Task: estimate the harmonic transition-state theory on optB88-vdW//rev-vdW-DF2 result for the reaction Ru(C2H5)Cl3* → RuCl3* + C2H5* on Ru(0001) (remark: the same calculation in rev-vdW-DF2 missed its lab check on barriers; further bonds break past the saddle).
Answer: log10 of the forward rate constant in s⁻¹ at 200 °C 7.6, log10 of the forward rate constant in s⁻¹ at 300 °C 8.6, log10 of the forward rate constant in s⁻¹ at 400 °C 9.2 and lg(k_rev/s⁻¹) at 300 °C, site-normalised, unit coverages 9.8

Q: What does harmonic transition-state theory on rev-vdW-DF2 give for RhCl(PF3)2* → Rh(PF3)2* + Cl* on Rh(111) already carrying 6.4 × 10¹⁴ CH3/cm² (1.57 nm² cell) (remark: this method missed its lab check on clean surfaces' barriers; the saddle has no imaginary mode on a rigid slab; may be too fast, as any rise to the separated fragments isn't counted)?
A: The log10 of the forward rate constant in s⁻¹ at 200 °C is 9.4, the log10 of the forward rate constant in s⁻¹ at 300 °C is 10.0, the log10 of the forward rate constant in s⁻¹ at 400 °C is 10.5 and the log10 γ (reaction probability per gas-phase collision with the surface, no blocking by the layer, 300 °C) is 0.0.

Task: estimate the harmonic transition-state theory on rev-vdW-DF2 result for the reaction cyclo[CH(SiI3)CHCHCHCH]* → (Cp)* + SiI3* on Si-terminated C49-TiSi2(021) (axes a < c < b) (remark: this method missed its lab check on barriers).
Answer: log10 of the forward rate constant in s⁻¹ at 200 °C 4.1, log10 of the forward rate constant in s⁻¹ at 300 °C 5.9, log10 of the forward rate constant in s⁻¹ at 400 °C 7.2 and log10 of the probability of reaction per surface impingement from the gas at 300 °C -2.4

Q: What does harmonic transition-state theory on r2SCAN+rVV10//rev-vdW-DF2 give for BOH(ads) → OH(ads) + B(ads) on the Mo(321) surface (remark: the same calculation in rev-vdW-DF2 missed its lab check on barriers)?
A: The log10 of the forward rate constant in s⁻¹ at 200 °C is 6.5, the log10 of the forward rate constant in s⁻¹ at 300 °C is 7.6, the log10 of the forward rate constant in s⁻¹ at 400 °C is 8.4 and the lg(k_rev/s⁻¹) at 300 °C, site-normalised, unit coverages is 3.5.

Q: What does harmonic transition-state theory on r2SCAN+rVV10//rev-vdW-DF2 give for cleavage of CH2OH* into CH2* and OH* on γ-TiAl(110) terminated by Al (remark: the same calculation in rev-vdW-DF2 missed its lab check on barriers; the slab's lower magnetic state isn't used)?
A: The log10 of the forward rate constant in s⁻¹ at 200 °C is 8.6, the log10 of the forward rate constant in s⁻¹ at 300 °C is 9.3, the log10 of the forward rate constant in s⁻¹ at 400 °C is 9.9 and the lg(k_rev/s⁻¹) at 300 °C, site-normalised, unit coverages is -8.5.

Q: What does harmonic transition-state theory on RPBE//rev-vdW-DF2 give for the reaction MoO(OH)Cl2* + H* → MoOCl2* + H2O* on Si-terminated Mo3Si(110) (remark: a lower path, on which other bonds change too, may exist; only an estimate, as no saddle converged)?
A: The log10 of the forward rate coefficient in s⁻¹ per surface site at 200 °C, for unit coverages of the reactants is -1.1, the log10 of the forward rate coefficient in s⁻¹ per surface site at 300 °C, for unit coverages of the reactants is 1.6, the log10 of the forward rate coefficient in s⁻¹ per surface site at 400 °C, for unit coverages of the reactants is 3.4 and the lg(k_rev/s⁻¹) at 300 °C, site-normalised, unit coverages is 1.4.

Task: estimate the harmonic transition-state theory on optB88-vdW//rev-vdW-DF2 result for splitting of chemisorbed SiCl3OH into adsorbed SiCl2OH and a chlorine adatom on Si-terminated MoSi2(112) with the tetragonal structure (remark: the same calculation in rev-vdW-DF2 missed its lab check on barriers).
Answer: log10 of the forward rate constant in s⁻¹ at 200 °C 4.2, log10 of the forward rate constant in s⁻¹ at 300 °C 5.6, log10 of the forward rate constant in s⁻¹ at 400 °C 6.5, lg(k_rev/s⁻¹) at 300 °C, site-normalised, unit coverages -3.7 and log10 of the probability of reaction per surface impingement from the gas at 300 °C -6.1

Task: estimate the harmonic transition-state theory on RPBE//rev-vdW-DF2 result for the reaction CH2CH* → CH2C* + H* on Al-terminated θ-CuAl2(001).
Answer: log10 of the forward rate constant in s⁻¹ at 200 °C 1.4, log10 of the forward rate constant in s⁻¹ at 300 °C 3.5, log10 of the forward rate constant in s⁻¹ at 400 °C 5.0 and lg(k_rev/s⁻¹) at 300 °C, site-normalised, unit coverages 9.5

Task: estimate the harmonic transition-state theory on r2SCAN+rVV10//rev-vdW-DF2 result for the reaction cyclo[CH(SiCl2)CHCHCHCH]* → cyclo[CH(SiCl)CHCHCHCH]* + Cl* on Si-terminated NiSi2(111) (remark: the same calculation in rev-vdW-DF2 missed its lab check on barriers).
Answer: log10 of the forward rate constant in s⁻¹ at 200 °C 2.4, log10 of the forward rate constant in s⁻¹ at 300 °C 4.2, log10 of the forward rate constant in s⁻¹ at 400 °C 5.5 and lg(k_rev/s⁻¹) at 300 °C, site-normalised, unit coverages 5.2

Q: What does harmonic transition-state theory on RPBE//rev-vdW-DF2 give for dissociation of adsorbed CH3F into adsorbed CH3 and an adsorbed F atom on Si-terminated MnP-type RhSi(011) (axes b < a < c) (remark: a structure isn't fully relaxed)?
A: The log10 of the forward rate constant in s⁻¹ at 200 °C is 7.0, the log10 of the forward rate constant in s⁻¹ at 300 °C is 8.0, the log10 of the forward rate constant in s⁻¹ at 400 °C is 8.7, the lg(k_rev/s⁻¹) at 300 °C, site-normalised, unit coverages is -14.1 and the log10 of the probability of reaction per surface impingement from the gas at 300 °C is -7.6.

Task: estimate the harmonic transition-state theory on RPBE//rev-vdW-DF2 result for the reaction NH3* + F* → NH2* + HF* on Ir(211) (remark: a lower minimum lies just before the saddle).
Answer: log10 of the forward rate coefficient in s⁻¹ per surface site at 200 °C, for unit coverages of the reactants 5.9, log10 of the forward rate coefficient in s⁻¹ per surface site at 300 °C, for unit coverages of the reactants 7.1 and log10 of the forward rate coefficient in s⁻¹ per surface site at 400 °C, for unit coverages of the reactants 8.0

Q: What does harmonic transition-state theory on RPBE//rev-vdW-DF2 give for the reaction Al(CH3CH(CH2)CH3)2(N(CH3)2)* → Al(CH3CH(CH2)CH3)(N(CH3)2)* + CH3CH(CH2)CH3* on Al-terminated Al3Ta(110) (remark: the saddle is mainly another motion than the bond's breaking)?
A: The log10 of the forward rate constant in s⁻¹ at 200 °C is 13.0, the log10 of the forward rate constant in s⁻¹ at 300 °C is 13.1, the log10 of the forward rate constant in s⁻¹ at 400 °C is 13.1, the lg(k_rev/s⁻¹) at 300 °C, site-normalised, unit coverages is 7.1 and the log10 of the probability of reaction per surface impingement from the gas at 300 °C is -5.7.

Q: What does harmonic transition-state theory on RPBE//rev-vdW-DF2 give for SiCl3CH3* dissociation to CH3* + SiCl3* on NbSi2(10-12)-Si (remark: a lower path, on which other bonds change too, may exist; only an estimate, as no saddle converged; the reactant is unbound in this method, so this means little)?
A: The log10 of the forward rate constant in s⁻¹ at 200 °C is -9.6, the log10 of the forward rate constant in s⁻¹ at 300 °C is -6.0 and the log10 of the forward rate constant in s⁻¹ at 400 °C is -3.4.

Task: estimate the harmonic transition-state theory on rev-vdW-DF2 result for Al(C2H5)F* dissociation into AlF* and C2H5* on the Al/Ir-terminated IrAl(110) surface (remark: this method missed its lab check on barriers).
Answer: log10 of the forward rate constant in s⁻¹ at 200 °C 4.7, log10 of the forward rate constant in s⁻¹ at 300 °C 6.1, log10 of the forward rate constant in s⁻¹ at 400 °C 7.1 and lg(k_rev/s⁻¹) at 300 °C, site-normalised, unit coverages 5.6

Task: estimate the harmonic transition-state theory on r2SCAN+rVV10//rev-vdW-DF2 result for the reaction C6H6* → cyclo[CCHCHCHCHCH]* + H* on Si-terminated TiSi(210) (axes b < c < a) (remark: the same calculation in rev-vdW-DF2 missed its lab check on barriers).
Answer: log10 of the forward rate constant in s⁻¹ at 200 °C 1.4, log10 of the forward rate constant in s⁻¹ at 300 °C 3.4, log10 of the forward rate constant in s⁻¹ at 400 °C 4.8, lg(k_rev/s⁻¹) at 300 °C, site-normalised, unit coverages 4.5 and log10 of the probability of reaction per surface impingement from the gas at 300 °C -6.3

Task: estimate the harmonic transition-state theory on RPBE//rev-vdW-DF2 result for the reaction IrCp(CO)2* → IrCp(CO)* + CO* on Si-terminated IrSi(011) (axes b < a < c).
Answer: log10 of the forward rate constant in s⁻¹ at 200 °C 13.0, log10 of the forward rate constant in s⁻¹ at 300 °C 13.1, log10 of the forward rate constant in s⁻¹ at 400 °C 13.1, lg(k_rev/s⁻¹) at 300 °C, site-normalised, unit coverages 11.1 and log10 of the probability of reaction per surface impingement from the gas at 300 °C -3.3

Task: estimate the harmonic transition-state theory on optB88-vdW//rev-vdW-DF2 result for the elementary step C2H2* → 2CH* on CoSi(100) (Co/Si-terminated) (remark: the same calculation in rev-vdW-DF2 missed its lab check on barriers).
Answer: log10 of the forward rate constant in s⁻¹ at 200 °C -0.7, log10 of the forward rate constant in s⁻¹ at 300 °C 1.8, log10 of the forward rate constant in s⁻¹ at 400 °C 3.5, lg(k_rev/s⁻¹) at 300 °C, site-normalised, unit coverages 1.7 and log10 of the probability of reaction per surface impingement from the gas at 300 °C 0.0

Task: estimate the harmonic transition-state theory on r2SCAN+rVV10//rev-vdW-DF2 result for the reaction Ti(N(CH3)2)2(NH2)Cl2* → Ti(N(CH3)2)2(NH)Cl2* + H* on N/Ti-terminated TiN(100) (remark: the same calculation in rev-vdW-DF2 missed its lab check on barriers).
Answer: log10 of the forward rate constant in s⁻¹ at 200 °C 1.6, log10 of the forward rate constant in s⁻¹ at 300 °C 3.5, log10 of the forward rate constant in s⁻¹ at 400 °C 4.9 and lg(k_rev/s⁻¹) at 300 °C, site-normalised, unit coverages 5.5

Task: estimate the harmonic transition-state theory on optB88-vdW//rev-vdW-DF2 result for CH2C(O)CHC(C)O* → CC(O)CHCO* + CH2* on Co(0001) (remark: the same calculation in rev-vdW-DF2 missed its lab check on barriers).
Answer: log10 of the forward rate constant in s⁻¹ at 200 °C 3.5, log10 of the forward rate constant in s⁻¹ at 300 °C 5.2, log10 of the forward rate constant in s⁻¹ at 400 °C 6.5 and lg(k_rev/s⁻¹) at 300 °C, site-normalised, unit coverages 9.7

Task: estimate the harmonic transition-state theory on optB88-vdW//rev-vdW-DF2 result for the reaction NH2CH2CH2NH2* → NH2CH2CH2NH* + H* on Al/Ni-terminated NiAl(110) (remark: the same calculation in rev-vdW-DF2 missed its lab check on barriers).
Answer: log10 of the forward rate constant in s⁻¹ at 200 °C 5.8, log10 of the forward rate constant in s⁻¹ at 300 °C 7.0, log10 of the forward rate constant in s⁻¹ at 400 °C 7.9, lg(k_rev/s⁻¹) at 300 °C, site-normalised, unit coverages 6.0 and log10 of the probability of reaction per surface impingement from the gas at 300 °C 0.0

Task: estimate the harmonic transition-state theory on r2SCAN+rVV10//rev-vdW-DF2 result for SiClI3(ads) → SiI3(ads) + Cl(ads) on Ni-terminated δ-Ni2Si(100) (axes b < a < c) (remark: the same calculation in rev-vdW-DF2 missed its lab check on barriers; DFT didn't follow the whole path).
Answer: log10 of the forward rate constant in s⁻¹ at 200 °C 11.0, log10 of the forward rate constant in s⁻¹ at 300 °C 11.2, log10 of the forward rate constant in s⁻¹ at 400 °C 11.3, lg(k_rev/s⁻¹) at 300 °C, site-normalised, unit coverages -2.9 and log10 of the probability of reaction per surface impingement from the gas at 300 °C 0.0

Task: estimate the harmonic transition-state theory on RPBE//rev-vdW-DF2 result for adsorbed CoCl2 + adsorbed Si → adsorbed CoCl + adsorbed SiCl on Si-terminated CoSi2(111).
Answer: log10 of the forward rate coefficient in s⁻¹ per surface site at 200 °C, for unit coverages of the reactants 6.9, log10 of the forward rate coefficient in s⁻¹ per surface site at 300 °C, for unit coverages of the reactants 7.9, log10 of the forward rate coefficient in s⁻¹ per surface site at 400 °C, for unit coverages of the reactants 8.7 and lg(k_rev/s⁻¹) at 300 °C, site-normalised, unit coverages 3.6

Q: What does harmonic transition-state theory on RPBE//rev-vdW-DF2 give for the reaction Cu(iPr-amd)* + H* → Cu* + HiPr-amd* on Cu(111) (HiPr-amd: N,N'-diisopropylacetamidine, iPr-amd: N,N'-diisopropylacetamidinate) (remark: the saddle is only one stage's, and another may be higher; DFT didn't follow the whole path)?
A: The log10 of the forward rate coefficient in s⁻¹ per surface site at 200 °C, for unit coverages of the reactants is 2.9, the log10 of the forward rate coefficient in s⁻¹ per surface site at 300 °C, for unit coverages of the reactants is 4.7, the log10 of the forward rate coefficient in s⁻¹ per surface site at 400 °C, for unit coverages of the reactants is 5.9 and the lg(k_rev/s⁻¹) at 300 °C, site-normalised, unit coverages is 3.5.

Q: What does harmonic transition-state theory on RPBE//rev-vdW-DF2 give for WCl5(ads) → WCl4(ads) + Cl(ads) on the W(110) surface (remark: it probably has a faster way to split)?
A: The log10 of the forward rate constant in s⁻¹ at 200 °C is 11.4, the log10 of the forward rate constant in s⁻¹ at 300 °C is 11.6, the log10 of the forward rate constant in s⁻¹ at 400 °C is 11.8, the lg(k_rev/s⁻¹) at 300 °C, site-normalised, unit coverages is 5.4 and the log10 of the probability of reaction per surface impingement from the gas at 300 °C is 0.0.